DFT results

crystal  system  theory  remark  energy of the final state relative to the neutral dangling bond alone, H2 in the gas and an electron at the conduction edge of Si [eV]
Si dangling bond with three Si back-bonds in the near-interface region of Si(001) covered by HfO$_{2}$  0.7 Å into the Si from interface 2, the lower (001) face of Si against HfO2, total charge -1, reaction: Si-H + H in a bond of the channel → bare Si + H2  r²SCAN  one path at one site in one model; only one step of a longer route, starting from an intermediate; the products have a lower arrangement; the same calculation in HSE06 missed its lab check  -0.58